Calculated properties

crystal & space group & theory & heat of formation [eV/atom] & expt. \\
\hline
Cr2 O6 Re1 & No. 136 & r2SCAN+U & -2.14 & - \\
epsilon-vanadium oxyphosphate & No. 9 & r²SCAN & -2.43 & VO(PO4) (phase not stated): formation enthalpy -1658.5 kJ/mol (298 K) \\
2H-AgGaO2 & P63/mmc & r²SCAN & -1.42 & - \\
Mo2 S3 Te1 & No. 156 & r2SCAN+rVV10 & -0.77 & - \\